DFT results

crystal  symmetry  case  theory  surface energy [J m-2]
In2Ga4O9  P-3c1  (01-11) surface  DFT-PBEsol  1.28
ScRuGa2 (120)  P21/m  -  DFT-r2SCAN  1.42